Simulation summary

Calculations on an O atom (bonded to 1 Ga and 2 Zn; 3.01 Å from the defect) at an O vacancy (charge +2; the missing O was bonded to 2 In and 2 Zn; nearest metals Zn at 1.8 Å, In at 2.3 Å, In at 2.3 Å, Zn at 2.8 Å and Ga at 3.3 Å) in a-InGaZnO (In:Ga:Zn = 1:1:2) with LAK on r²SCAN geometries (remark: such values missed their lab check; a learned potential made the glass; the sign means little, as η is near 1) yield a ¹⁷O NMR quadrupolar coupling parameter C_Q of 3.33 MHz.
With HSE06 on r²SCAN geometries, we obtain for an O atom (bonded to 2 Ga and 1 Zn; 2.92 Å from the defect) at an O vacancy (charge 0; the missing O was bonded to 3 Ga; nearest metals Ga at 1.6 Å, Ga at 1.7 Å, Ga at 2.4 Å, Zn at 3.0 Å and Zn at 3.4 Å) in amorphous oxide of Ga and Zn in the atomic ratio 1:1 (remark: such values missed their lab check; a learned potential made the glass; the sign means little, as η is near 1) a ¹⁷O NMR quadrupolar coupling parameter C_Q of -5.35 MHz.
With LAK on r²SCAN geometries, we obtain for an O atom (bonded to 1 In and 3 Zn; 3.84 Å from the defect) at interstitial H (charge -1; as a hydroxyl; nearest metals Ga at 2.3 Å, Zn at 2.5 Å, Zn at 3.0 Å, In at 3.2 Å and Zn at 3.4 Å) in a-InGaZnO (In:Ga:Zn = 1:3:2) (remark: such values missed their lab check; a learned potential made the glass; metals trap two of the electrons, and in HSE06 such forms are almost never as stable as charge +1) a ¹⁷O NMR quadrupolar coupling parameter C_Q of -1.85 MHz.
With LAK on r²SCAN geometries, we obtain for an O atom (bonded to 1 In and 2 Ga; 3.54 Å from the defect) at interstitial H (charge +1; as a hydroxyl; nearest metals Ga at 2.4 Å, Ga at 2.6 Å, Ga at 2.9 Å, Ga at 2.9 Å and In at 3.1 Å) in amorphous oxide of In and Ga in the atomic ratio 1:5 (remark: such values missed their lab check; a learned potential made the glass; includes a lasting rearrangement of the glass) a ¹⁷O NMR quadrupolar coupling parameter C_Q of 2.04 MHz.